Crystal & Space group & Method & Remark & E$_{form}$ [eV atom⁻¹] \\
\hline
rhombohedral Ga$_{3}$AlBSb$_{5}$ & R3m, rhombohedral & BLYP & doubtful: it includes the strain energy of another functional's geometry & -0.01 \\
weberite-type La$_{3}$TaO$_{7}$ & Cmcm, orthorhombic & r²SCAN+rVV10 & doubtful: it includes the strain energy of another functional's geometry & -3.75 \\
tetragonal Sr$_{4}$PBiS & I4mm, tetragonal & vdW-DF-cx & - & -1.32 \\
Cs2MgBr2Cl2 & I4/mmm & r²SCAN+SOC & - & -2.17 \\
orthorhombic Ag$_{2}$PdSe$_{2}$ & Immm, orthorhombic & PET-OMAD-S (machine-learned potential) & - & -0.08 \\
orthorhombic Pb$_{2}$Si$_{11}$C & Imm2, orthorhombic & r2SCAN meta-GGA & - & 0.35 \\
orthorhombic Cu$_{2}$CdSnTe$_{4}$ & Ama2, orthorhombic & r2SCAN meta-GGA & - & -0.26 \\
trigonal Cd$_{5}$BeSe$_{4}$Te$_{2}$ & P3m1, trigonal & PET-OMat-S+D3(BJ) (machine-learned potential) & - & -0.42 \\
trigonal Nb$_{2}$Ni$_{3}$Si$_{4}$ & P$\bar{3}$m1, trigonal & r2SCAN meta-GGA & - & -0.29 \\
tetragonal Co$_{2}$Si$_{3}$ & P$\bar{4}$c2, tetragonal & HSE06 hybrid DFT & doubtful: it includes the strain energy of another functional's geometry & -0.11 \\
tetragonal La$_{2}$Ni$_{4}$Al$_{3}$Si & P$\bar{4}$m2, tetragonal & PET-OMat-S (machine-learned potential) & - & -0.58 \\
monoclinic BaCaAl$_{2}$O$_{5}$ & Cm, monoclinic & r2SCAN meta-GGA & doubtful: it includes the strain energy of another functional's geometry & -3.19 \\
IrAlCoCu & P3m1 & SevenNet-l3i5 (machine-learned potential) & - & -0.08 \\
tetragonal Rh$_{4}$CoPtAl$_{6}$ & P4/mmm, tetragonal & DFT (PBEsol) & - & -0.98 \\
half-Heusler TbPtBi & - & PET-OMat-S (machine-learned potential) & - & -1.01 \\
monoclinic Pt$_{2}$TiTeSe$_{5}$ & Cm, monoclinic & DFT (PBEsol) & - & -0.56 \\
tetragonal CaLaNi$_{4}$As$_{4}$ & P4/mmm, tetragonal & vdW-DF-cx & - & -0.73 \\
rhombohedral NiAg$_{2}$Mn$_{2}$O$_{6}$ & R3, rhombohedral & DFT (PBEsol) & - & -1.10 \\
Ta4Ir5As5 & I-4 & DFT (PBEsol) & - & -0.40 \\
tetragonal CuSnSb & I4mm, tetragonal & rVV10 & - & 0.17 \\
cubic CaPbSn$_{2}$O$_{6}$ & Fm$\bar{3}$m, cubic & WC & doubtful: it includes the strain energy of another functional's geometry & -1.79 \\
tetragonal GaAl$_{4}$N$_{2}$P$_{3}$ & I$\bar{4}$m2, tetragonal & TM & - & -0.61 \\
cubic TiCo$_{4}$Cu & F$\bar{4}$3m, cubic & MACE-MPA-0 (machine-learned potential) & - & -0.09 \\
Rb2HfClBr5 & I4mm & HSE06 hybrid DFT & - & -1.90 \\